monoclinic ordered CuAlTe₀.₅S₁.₅ (C2), electron trapped by its own lattice distortion
functional: DFT (r2SCAN)
remark: no self-trapped carrier was found
stabilisation energy of the self-trapped state: 0.00 eV

La4NiSi3 (Pmm2), (001) surface, ending in La over Ni
functional: DFT (r2SCAN)
E_vac − E_F: 2.42 eV

rhombohedral NiPdF₆(01-12) slab (R-3), top layer half a plane of F, then 2 F and NiPd, from the bulk band edges
functional: r2SCAN+U
IP: 9.52 eV

orthorhombic Cu₂MgSiS₄ (Pmn2₁), Li_Mg center, in the growth environment that most promotes this defect
functional: r2SCAN with HSE06 band edges
defect formation enthalpy with the Fermi energy at midgap: -0.49 eV

tetragonal CaNiZnSi₂(001) slab (I-4m2), top layer half a plane of Si, then Ca and, on the other side, top layer half a plane of Si, then NiZn
functional: DFT (r2SCAN)
surface energy γ̄ (mean of top and bottom surfaces): 1.46 J m⁻²
average of the principal surface stresses (mean of both faces, tension positive): 1.1 N/m

C14 SrMg₂(0001) slab (P6₃/mmc), top layer half a plane of Mg, then Sr
functional: DFT (r2SCAN)
E_vac − E_F: 2.59 eV

Pr5B2C5 (P4/ncc), (001) surface, ending in Pr4C over 4 C
functional: DFT (r2SCAN)
E_vac − E_F: 2.72 eV

AgCu2PS4 (I-42m), (112) surface, ending in S over AgCu2P, from the bulk band edges
functional: hybrid DFT (HSE06)
IP: 6.49 eV